Calculated properties

H3O⁺-mediated Ge–O bond hydrolysis in Ge(OH)–OGeOH (GeO cluster model) in aqueous solution, 3 added explicit waters, c(etchant) = 1 mol/L, along the associative path
functional: r²SCAN-D4/SMD//B3LYP-D4
remark: this method missed its lab check; the change with temperature is unreliable
log10(k_Eyring/s⁻¹) per bond at 80 °C with 1 mol/L etchant: 7.6
log10(k_Eyring/s⁻¹) per bond at 160 °C with 1 mol/L etchant: 6.8